First-principles data

Task: estimate the DFT (r2SCAN) result for MoTe2 (space group P21/m).
Answer: root-mean-square Fermi velocity 2.74 10⁵ m/s, plasma frequency along a 1.36 eV, plasma frequency along b 1.57 eV, plasma frequency along c 1.10 eV and mean plasma frequency within the layers in r2SCAN 1.47 eV

Q: What does DFT (r2SCAN) give for sodium technetium arsenide (NaTc3As2) (space group P6/mmm)?
A: The root-mean-square Fermi velocity is 3.21 10⁵ m/s, the plasma frequency along a is 2.62 eV, the plasma frequency along b is 2.62 eV and the plasma frequency along c is 3.85 eV.

Task: estimate the DFT (r2SCAN) result for SrLaPb6 (space group P4/mmm).
Answer: root-mean-square Fermi velocity 8.00 10⁵ m/s, plasma frequency along a 5.49 eV, plasma frequency along b 5.49 eV and plasma frequency along c 6.27 eV

Q: What does DFT (r2SCAN) give for the Ac-Pt-Zn compound AcPt2Zn4 (space group P4_2/mnm)?
A: The root-mean-square Fermi velocity is 6.22 10⁵ m/s, the plasma frequency along a is 4.42 eV, the plasma frequency along b is 4.42 eV and the plasma frequency along c is 5.17 eV.

Q: What does DFT (r2SCAN) give for Bi2O2(BO3) (space group Cmc2_1)?
A: The root-mean-square Fermi velocity is 2.91 10⁵ m/s, the plasma frequency along a is 1.95 eV, the plasma frequency along b is 2.98 eV and the plasma frequency along c is 1.23 eV.

Task: estimate the DFT (r2SCAN) result for yttrium gallium silicide (Y3Ga3Si) (space group Imm2).
Answer: root-mean-square Fermi velocity 4.48 10⁵ m/s, plasma frequency along a 3.87 eV, plasma frequency along b 2.91 eV and plasma frequency along c 2.74 eV

Q: What does DFT (r2SCAN) give for tantalum vanadium germanide (Ta2V3Ge) (space group P6_3/mmc)?
A: The root-mean-square Fermi velocity is 2.25 10⁵ m/s, the plasma frequency along a is 2.84 eV, the plasma frequency along b is 2.84 eV and the plasma frequency along c is 3.66 eV.

Q: What does DFT (r2SCAN) give for the Zr-Ni-Cu compound Zr2NiCu (space group P2_1/m)?
A: The root-mean-square Fermi velocity is 2.87 10⁵ m/s, the plasma frequency along a is 2.25 eV, the plasma frequency along b is 2.81 eV and the plasma frequency along c is 2.85 eV.

Q: What does DFT (r2SCAN) give for Ti2AlN MAX phase?
A: The root-mean-square Fermi velocity is 4.14 10⁵ m/s, the plasma frequency along a is 4.14 eV, the plasma frequency along b is 4.14 eV and the plasma frequency along c is 3.54 eV.

Q: What does DFT (r2SCAN) give for the Y-In-Sn compound Y2InSn3 (space group Amm2)?
A: The root-mean-square Fermi velocity is 6.42 10⁵ m/s, the plasma frequency along a is 5.37 eV, the plasma frequency along b is 4.08 eV and the plasma frequency along c is 4.19 eV.

Q: What does DFT (r2SCAN) give for zirconium molybdenum nitride (ZrMoN) (space group P4/nmm)?
A: The root-mean-square Fermi velocity is 5.75 10⁵ m/s, the plasma frequency along a is 5.14 eV, the plasma frequency along b is 5.14 eV and the plasma frequency along c is 4.69 eV.

Task: estimate the DFT (r2SCAN) result for zirconium thallium carbide (Zr4TlC3) (space group R-3m).
Answer: root-mean-square Fermi velocity 5.49 10⁵ m/s, plasma frequency along a 3.60 eV, plasma frequency along b 3.60 eV and plasma frequency along c 2.64 eV